First-principles data

## C16H14N8S2 (P21/c)
HSE06 results
calculated band gap: 4.46 eV

## USbS (P4/nmm, no. 129)
r²SCAN results
mean interband ε2 from 800 to 2500 nm: 20

## Ta2ScYGe2 (P4mm, no. 99)
r²SCAN results
absorption of a small sphere in water (400 to 700 nm): 13 μm²/μm³
absorption of a small sphere in water (700 to 1350 nm): 5.2 μm²/μm³

## SnAu4Sb (P1, no. 1)
r²SCAN results
shear modulus: 12.8 GPa
Young's modulus: 36.6 GPa
Poisson ratio: 0.43
density: 12.7 g/cm³
hydrostatic bulk modulus: 91.1 GPa
universal anisotropy index: 1.2

## Cu2Mn2Sr3Sb4 (P-3m1, no. 164)
r²SCAN+rVV10 results
bulk over shear modulus: 1.52
longitudinal sound speed: 4.16 km/s
transverse sound speed: 2.46 km/s
mean sound speed: 2.72 km/s
Debye temperature: 272 K
minimum lattice thermal conductivity: 0.57 W/(m K)

## AuCa2P (Fm-3m, no. 225)
HSE06 results
calculated band gap: 0.62 eV

## Zn3Sc2Y3 (Immm, no. 71)
r²SCAN results
elastic constant (C44): 24.7 GPa
elastic constant (C55): 44.9 GPa
elastic constant (C66): 43.1 GPa

## Ni6RhGa (C2/m)
r²SCAN results
states at the Fermi level per eV per atom of its element (Ni 3d): 1.10
states at the Fermi level per eV per atom of its element (Rh 4d): 0.88
states at the Fermi level per eV per atom of its element (Ga 4s): 0.051
states at the Fermi level per eV per atom of its element (Ga 4p): 0.23

## Au2Na3KSb2 (Pm, no. 6)
r²SCAN+rVV10 results
mean Bader basin volume (K): 20.8 Å³
mean Bader basin volume (Na): 11.1 Å³
mean Bader basin volume (Au): 34.0 Å³
mean Bader basin volume (Sb): 47.7 Å³

## ScAuSrS3 (P2_1/m, no. 11)
r²SCAN results
interband ε2 (3 eV): 3.5
interband ε2 (5 eV): 8.6

## Er4Ba3O9 (R32, no. 155)
r²SCAN results
bulk modulus: 117 GPa

## AgPd2As (Cmcm, no. 63)
r²SCAN results
shear modulus: 27.3 GPa
Young's modulus: 76.3 GPa
Poisson ratio: 0.40
density: 10.1 g/cm³
hydrostatic bulk modulus: 119 GPa
universal anisotropy index: 3.0

## CoInB2O6 (R-3, no. 148)
r²SCAN+U results
nearest neighbours (B–O): 1.37 Å
nearest neighbours (Co–O): 1.92 Å
nearest neighbours (In–O): 2.17 Å

## SnFeSr2O6 (Fm-3m, no. 225)
r²SCAN+U results
electrons per atom (filled shells, Fe 3d): 5.6
band centre from the Fermi level (filled shells, Fe 3d): -5.97 eV
electrons per atom (filled shells, Sn 5s): 0.6
band centre from the Fermi level (filled shells, Sn 5s): -7.29 eV
electrons per atom (filled shells, Sn 5p): 0.9
band centre from the Fermi level (filled shells, Sn 5p): -4.42 eV

## ordered Ta0.5Nb0.5Se2 (P-6m2, no. 187)
r²SCAN+rVV10 results
states at the Fermi level per eV per atom of its element (Ta 5d): 0.83
states at the Fermi level per eV per atom of its element (Nb 4d): 0.56
states at the Fermi level per eV per atom of its element (Se 4p): 0.10

## ErPdSn (P-62m)
r²SCAN results
permittivity at 633 nm (ε1): -2.2
permittivity at 633 nm (ε2): 18

## Hf6RuAs2 (P-62m)
r²SCAN results
plasma frequency: 3.28 eV
rms Fermi velocity: 3.33 ×10⁵ m/s
resistivity times mean free path: 16.6 ×10⁻¹⁶ Ω m²
lowest plasma frequency: 2.08 eV
highest plasma frequency: 4.87 eV
resistivity times mean free path along best axis: 8.24 ×10⁻¹⁶ Ω m²

## LiB6O9F (Pna2_1, no. 33)
HSE06 results
calculated least direct gap: 8.36 eV
calculated band gap with spin-orbit coupling: 8.36 eV

## CoCaN3 (C2/m, no. 12)
r²SCAN shifted to the HSE06 gap results
refractive index at long wavelengths: 2.64
electronic permittivity: 6.98
refractive index at 589 nm: 3.01
birefringence at long wavelengths: 1.507
birefringence at 589 nm: 2.162
onset of direct absorption at 1 per μm: 1.89 eV

## Li6MnFe3P6O24 (P1, no. 1)
r²SCAN+U results
electrons per atom (filled shells, O 2p): 5.1
band centre from the valence band top (filled shells, O 2p): -3.32 eV

## Pb6Sb2O13 (Imm2, no. 44)
r²SCAN results
electron density of states mass: 0.39 m_e
effective density of conduction states at 300 K: 6.1e+18 per cm³
distance to the next conduction band: 0.77 eV
hole mass: 4.1 m_e
hole density of states mass: 9.3 m_e
effective density of valence states at 300 K: 7.1e+20 per cm³

## Ca2AuGa7 (P-4m2)
r²SCAN results
states at the Fermi level: 0.21 per eV per atom

## LiHSeO3 (P212121)
r²SCAN results
shear modulus: 13.3 GPa
Young's modulus: 33.6 GPa
Poisson ratio: 0.26
density: 3.03 g/cm³
hydrostatic bulk modulus: 22.8 GPa
universal anisotropy index: 0.73

## CuBiLaBaO5 (P4mm, no. 99)
r²SCAN shifted to the HSE06 gap results
calculated onset above band gap: 0.17 eV
onset of direct absorption at 10 per μm: 1.79 eV
direct absorption at 589 nm: 12 per μm
efficiency of an ideal solar cell 0.5 μm thick by direct absorption: 28.0 %